Task: estimate the r2SCAN+rVV10 result for the reaction O-H* + InMe3 → O-InMe2* + CH4 (InMe3 = trimethylindium) at a full inhibitor layer of aniline (bound by aniline + OH* → C6H6N* + H2O; 4.2 per nm²) on amorphous HfO2 film surface with an areal OH density of 6.7/nm² (1.19 nm² supercell) (remark: one patch of a glass that a learned potential made).
Answer: atoms-in-molecules (AIM) charge of the reacting O atom at the transition state -1.31 e, atoms-in-molecules (AIM) charge of the reacting H atom at the transition state 0.46 e, atoms-in-molecules (AIM) charge of the reacting In atom at the transition state 1.33 e and atoms-in-molecules (AIM) charge of the reacting C atom at the transition state -0.48 e

Q: What does r2SCAN+rVV10 give for the reaction Mo(CO)2(NO)* + H2 → MoH(CO)2(NO)* + H* (with that H on an atom that held the fragment) on methylated amorphous SiO2 (a model of SiOCH), with 2.8 Si-CH3 and 1.4 OH per nm², carrying the product of O-H* + Mo(MeCp)(CO)2(NO) → O-Mo(CO)2(NO)* + MeCpH (1.45 nm² supercell) (remark: one patch of a glass that a learned potential made; the slab may have a lower form)?
A: The atoms-in-molecules (AIM) charge of the reacting O atom at the transition state is -1.48 e and the atoms-in-molecules (AIM) charge of the reacting Mo atom at the transition state is 1.59 e.

Task: estimate the r2SCAN+rVV10 result for the reaction [CH3O]* + Mo(CO)6 → [CH3O]Mo(CO)5* + CO at a full inhibitor layer of trimethoxy(propyl)silane (bound by Si(nPr)(OMe)3 → SiC5H13O2* + CH3O*; 1.7 per nm²) on clean TiN(100) (1.78 nm² supercell) (remark: an unconfirmed saddle).
Answer: atoms-in-molecules (AIM) charge of the reacting O atom at the transition state -1.15 e, atoms-in-molecules (AIM) charge of the reacting Mo atom at the transition state 1.43 e and atoms-in-molecules (AIM) charge of the reacting C atom at the transition state 1.05 e

Q: What does r2SCAN+rVV10 give for the reaction C5H13O3Si* + H2 → C5H14O3Si + H* at a full inhibitor layer of trimethoxy(propyl)silane (bound by Si(nPr)(OMe)3 + H* → SiC5H13O2* + CH4O; 2.0 per nm²) on OH-terminated a-WO3 (4.1 OH/nm²) as a model for tungsten native oxide (1.46 nm² supercell) (remark: one patch of a glass that a learned potential made; the reference surface relaxed to a lower form)?
A: The atoms-in-molecules (AIM) charge of the reacting O atom at the transition state is -1.41 e and the atoms-in-molecules (AIM) charge of the reacting W atom at the transition state is 3.07 e.

Q: What does r2SCAN+rVV10 give for the reaction Mo(CO)2(NO)* + H2 → MoH(CO)2(NO)* + H* (with that H on an atom that held the fragment) on hydroxylated monoclinic ZrO2(-111), with 4.5 bridging OH per nm², carrying the product of O-H* + Mo(MeCp)(CO)2(NO) → O-Mo(CO)2(NO)* + MeCpH (1.33 nm² supercell) (remark: the reference surface relaxed to a lower form)?
A: The atoms-in-molecules (AIM) charge of the reacting O atom at the transition state is -1.23 e and the atoms-in-molecules (AIM) charge of the reacting Mo atom at the transition state is 1.72 e.

Task: estimate the r2SCAN+rVV10 result for the reaction C6H9* + H2O → BuCCH + OH* at a full inhibitor layer of 1-hexyne (bound by BuCCH → C6H9* + ½ H2; 6.3 per nm²) on clean (0001) surface of ruthenium (1.57 nm² supercell).
Answer: atoms-in-molecules (AIM) charge of the reacting O atom at the transition state -1.12 e and atoms-in-molecules (AIM) charge of the reacting H atom at the transition state 0.49 e

Task: estimate the r2SCAN+rVV10 result for the reaction Ru(EtCp)* + H2 → RuH(EtCp)* + H* (with that H on an atom that held the fragment) on amorphous Al2O3 with 7.2 OH per nm² after the reaction O-H* + Ru(EtCp)(NC4H4) → O-Ru(EtCp)* + pyrrole (1.11 nm² supercell) (remark: one patch of a glass that a learned potential made; the precursor's own reaction is doubtful; the reference surface relaxed to a lower form; the slab has a lower form).
Answer: atoms-in-molecules (AIM) charge of the reacting O atom at the transition state -1.57 e and atoms-in-molecules (AIM) charge of the reacting Ru atom at the transition state 0.73 e

Q: What does r2SCAN+rVV10 give for the reaction O-H* + Hf(NMe2)4 → O-Hf(NMe2)3* + HNMe2 (Hf(NMe2)4 = tetrakis(dimethylamido)hafnium) at a full inhibitor layer of pyridine (bound by pyridine → pyridine*; 1.9 per nm²) on Ru(0001) surface covered by disordered RuO2 with 3.8 OH/nm² (Ru native-oxide model) (1.57 nm² supercell) (remark: one patch of a glass that a learned potential made; the reference layer relaxed to a lower form)?
A: The atoms-in-molecules (AIM) charge of the reacting O atom at the transition state is -1.07 e, the atoms-in-molecules (AIM) charge of the reacting H atom at the transition state is 0.57 e, the atoms-in-molecules (AIM) charge of the reacting Hf atom at the transition state is 2.54 e and the atoms-in-molecules (AIM) charge of the reacting N atom at the transition state is -1.21 e.

Task: estimate the r2SCAN+rVV10 result for the reaction O-[C6H11]* + Hf(NMe2)4 → O-Hf(NMe2)3* + [C6H11]NMe2* (Hf(NMe2)4 = tetrakis(dimethylamido)hafnium) at a full inhibitor layer of 3-hexyne (bound by hexyne + H* → C6H11*; 2.8 per nm²), less one molecule per cell, on model of the native oxide film on cobalt, wurtzite CoO(0001) with bridging OH at a surface density of 5.7 nm⁻² (1.40 nm² supercell) (remark: an unconfirmed saddle).
Answer: atoms-in-molecules (AIM) charge of the reacting O atom at the transition state -1.17 e, atoms-in-molecules (AIM) charge of the reacting C atom at the transition state 0.40 e, atoms-in-molecules (AIM) charge of the reacting Hf atom at the transition state 2.47 e and atoms-in-molecules (AIM) charge of the reacting N atom at the transition state -1.08 e

Task: estimate the r2SCAN+rVV10 result for the reaction Ru(tmm)(CO)3 → RuC7H6O3* (in which the surface's O-H bond parts; Ru(tmm)(CO)3 = tricarbonyl(trimethylenemethane)ruthenium) at a full inhibitor layer of aniline (bound by aniline + OH* → C6H6N* + H2O; 3.3 per nm²), less one molecule per cell, on hydroxyl-covered hexagonal La2O3(0001) (OH coverage 10.0 nm⁻²) (1.20 nm² supercell) (remark: the slab has a lower form; the surface has many forms, and lower ones may exist).
Answer: atoms-in-molecules (AIM) charge of the reacting O atom at the transition state -1.17 e, atoms-in-molecules (AIM) charge of the reacting H atom at the transition state 0.57 e and atoms-in-molecules (AIM) charge of the reacting C atom at the transition state 1.07 e

Q: What does r2SCAN+rVV10 give for the reaction O-H* + Ru(EtCp)2 → O-Ru(EtCp)* + EtCpH (Ru(EtCp)2 = bis(ethylcyclopentadienyl)ruthenium) at a full inhibitor layer of (dimethylamino)trimethylsilane (bound by SiMe3(NMe2) + H* → SiC3H9* + C2H7N; 2.8 per nm²), less one molecule per cell, on hydroxylated wurtzite ZnO(0001), with 5.6 bridging OH per nm² (1.44 nm² cell) (remark: an unconfirmed saddle; the polar slab has an unscreened field)?
A: The atoms-in-molecules (AIM) charge of the reacting O atom at the transition state is -1.13 e, the atoms-in-molecules (AIM) charge of the reacting H atom at the transition state is 0.29 e, the atoms-in-molecules (AIM) charge of the reacting Ru atom at the transition state is 0.86 e and the atoms-in-molecules (AIM) charge of the reacting C atom at the transition state is -0.18 e.

Q: What does r2SCAN+rVV10 give for the reaction Mo(cht)(CO)2* + H2 → Mo(cht)(CO)2(H2) (which leaves the surface) on amorphous Ta2O5 with 4.7 OH per nm², carrying the product of Mo(cht)(CO)3 → Mo(cht)(CO)2* + CO (1.27 nm² cell) (remark: one patch of a glass that a learned potential made; the slab has a lower form)?
A: The atoms-in-molecules (AIM) charge of the reacting O atom at the transition state is -1.24 e and the atoms-in-molecules (AIM) charge of the reacting Mo atom at the transition state is 1.42 e.

Q: What does r2SCAN+rVV10 give for the reaction Ru(chd)(CO)2* + H2 → Ru(chd)(CO)2(H2) (which leaves the surface) on β-Si3N4(0001) with 6.0 OH and 6.0 NH per nm², carrying the product of Ru(chd)(CO)3 → Ru(chd)(CO)2* + CO (1.50 nm² supercell) (remark: the reference surface relaxed to a lower form; the slab has a lower form)?
A: The atoms-in-molecules (AIM) charge of the reacting O atom at the transition state is -1.48 e and the atoms-in-molecules (AIM) charge of the reacting Ru atom at the transition state is 0.78 e.